DFT results

At the DFT-PBEsol level, intermetallic Y3Co7Ni2 (R-3m, No. 166) shows a formation energy of -0.21 eV per atom.
At the DFT-PBEsol level, calcium iridium oxide (Ca2IrO4) (I4/mmm, No. 139) shows a formation energy of -2.00 eV per atom.
According to MACE-MPA-0 (machine-learned potential), In3O (P6322) has a formation energy of -0.41 eV per atom.
At the DFT-PBEsol level, intermetallic AuLi2 (I41/amd, No. 141) shows a formation energy of -0.41 eV per atom.
At the DFT (r2SCAN) level, scandium sulfide (Sc4S) (Cmce, No. 64) shows a formation energy of -0.76 eV per atom.
According to DFT (r2SCAN), lead lanthanum oxide (PbLa2O4) (Cmcm, No. 63) has a formation energy of -2.90 eV per atom.
At the PET-OMat-S (machine-learned potential) level, vanadium ruthenium molybdenum nitride (VRu2MoN4) (P3m1, No. 156) shows a formation energy of -0.08 eV per atom.
At the MACE-MPA-0 (machine-learned potential) level, yttrium iron cobalt germanide (Y2Fe3CoGe4) (C222, No. 21) shows a formation energy of -0.50 eV per atom.
According to DFT-PBEsol, LaNiAl (C2/m) has a formation energy of -0.52 eV per atom.
At the DFT-PBEsol level, Ag5HF4 (R-3m, No. 166) shows a formation energy of -0.70 eV per atom.
At the DFT-PBEsol level, In4AlAsSb4 (R3m, No. 160) shows a formation energy of -0.10 eV per atom.
At the DFT-PBEsol level, intermetallic V2Rh (I4/mmm, No. 139) shows a formation energy of -0.24 eV per atom.
According to DFT (r2SCAN), zirconium niobium molybdenum germanide (ZrNb2MoGe4) (R-3m, No. 166) has a formation energy of -0.16 eV per atom.
At the TM level, Ta2NbSiC4 (P3m1) shows a formation energy of 0.04 eV per atom.
At the MACE-MPA-0 (machine-learned potential) level, Cu4Hf2Te5S (Cm, No. 8) shows a formation energy of -0.56 eV per atom.
At the r²SCAN+rVV10 level, NbVS2Se2 (P-3m1, No. 164) shows a formation energy of -1.06 eV per atom.